Computed values

We ran transition-state theory on r2SCAN+rVV10 on the reaction Si2H6 → SiH3* + SiH3* on amorphous HfO<sub>2</sub> surface with an OH density of 6.7 nm⁻² (1.19 nm² supercell, gas pressure 10 Pa) (remark: this method missed its lab check on sticking probabilities; one patch of a glass that a learned potential made; other bonds change too; with estimated vibrations) and found that its log10(ν / s⁻¹) of the reaction out of the adsorbed state at 250 °C is 10.7 and its log10(k/s⁻¹) from the adsorbed state at 250 °C is 3.8.
When the reaction HfCl4 → HfCl3* + Cl* at a full inhibitor layer of butanethiol (bound by BuSH → C4H9S* + ½ H2; 6.1 per nm²), less one molecule per cell, on clean (110) facet of W (1.48 nm² supercell, gas pressure 10 Pa) is calculated with transition-state theory on r2SCAN+rVV10 (remark: not checked against measurements; from a constrained structure, not a true saddle; the inhibitors move aside, over an unknown barrier; the reference layer relaxed to a lower form; the top may be a constrained point on the way into the layer; the top of the way in, as none of the reaction's own was located; with estimated vibrations), the log10(ν / s⁻¹) of the reaction out of the adsorbed state at 250 °C is 12.1 and the log10(k/s⁻¹) from the adsorbed state at 250 °C is 2.3.
We ran transition-state theory on r2SCAN+rVV10 on the reaction HfCl4 → HfCl3* + Cl* at a full inhibitor layer of benzoic acid (bound by PhCOOH → C7H5O2* + ½ H2; 5.4 per nm²), less one molecule per cell, on clean (111) facet of Cu (1.48 nm² supercell, gas pressure 10 Pa) (remark: not checked against measurements; from a constrained structure, not a true saddle; the inhibitors move aside, over an unknown barrier; the top may be a constrained point on the way into the layer; with estimated vibrations) and found that its log10(ν / s⁻¹) of the reaction out of the adsorbed state at 250 °C is 13.1 and its log10(k/s⁻¹) from the adsorbed state at 250 °C is 3.4.
When the reaction RuO4 → RuO3* + O* at a full inhibitor layer of octylphosphonic acid (bound by OctPO3H2 → PC8H18O3* + ½ H2; 5.0 per nm²) on clean TiN(100) surface (1.78 nm² supercell, gas pressure 10 Pa) is calculated with transition-state theory on r2SCAN+rVV10 (remark: not checked against measurements; a lower path may exist; from a constrained structure, not a true saddle; its electronic state is in doubt; other bonds change too; the top is only an upper limit; the top may be a constrained point on the way into the layer; with estimated vibrations), the log10(ν / s⁻¹) of the reaction out of the adsorbed state at 250 °C is 13.5.
When the reaction Ru(EtCp)2 → C14H17Ru* + H* (by C-H scission, on the surface's metal atoms; Ru(EtCp)2 = bis(ethylcyclopentadienyl)ruthenium) at a full inhibitor layer of butanethiol (bound by BuSH → C4H9S* + ½ H2; 5.7 per nm²) on Ru(0001) with a (2×2) overlayer of 0.25 ML O in hcp hollow sites (1.76 nm² supercell, gas pressure 10 Pa) is calculated with transition-state theory on r2SCAN+rVV10 (remark: not checked against measurements; from a constrained structure, not a true saddle; with estimated vibrations), the log10(ν / s⁻¹) of the reaction out of the adsorbed state at 250 °C is 14.1 and the log10(k/s⁻¹) from the adsorbed state at 250 °C is -39.3.